Computed values

Formula & Symmetry & Case & Theory & Remark & Magnetization M [μ_B/atom] \\
\hline
rhombohedral RuLaCa$_2$O$_6$ & R$\bar{3}$ & - & RPBE & not the ground state & 0.30 \\
EuRh₂As₂ & I4/mmm & - & PBE & - & 1.42 \\
monoclinic MnCdTe$_2$ & Cm & - & PBEsol & - & 0.00 \\
Ni2ZrO4 & C2/c & - & r2SCAN & - & 0.00 \\
K2MnF4 & I4/mmm & - & PBEsol & - & 0.00 \\
rhombohedral Co$_3$PtSiS$_2$ & R$\bar{3}$m & under 15 GPa & PBE & - & 0.28 \\
monoclinic CuSe$_2$O$_5$ & C2/c & (010) plane strained biaxially by +0.75% & LDA+U & not the ground state & 0.00 \\
dwornikite (H$_2$NiSO$_5$) & - & +1% strain applied along the [001] axis & LDA & - & 0.22 \\
monoclinic Mn$_3$GeO$_4$ & Cm & - & rev-vdW-DF2 & - & 1.66 \\
tetragonal PbFe$_2$SrO$_6$ & P4/mmm & - & LDA & - & 0.65 \\
orthorhombic OsRb$_2$Cl$_3$Br$_3$ & Fmm2 & - & r2SCAN & - & 0.22 \\
FeCo9 & Amm2 & - & LDA & - & 1.64 \\